Compound & Symmetry & Case & Theory & Frontier d-electron bandwidth W [eV] & t$_{max}$ (frontier d bands) [eV] & Energy spread of the frontier d-orbital levels [eV] \\
\hline
YMoO$_3$ & Pnma & bands: r2scan & DFT (r2SCAN) & 2.22 & 0.292 & 0.23 \\
AgHg$_3$Cl$_8$ & P$\bar{1}$ & bands: r2scan & DFT (r2SCAN) & 0.47 & 0.059 & 0.00 \\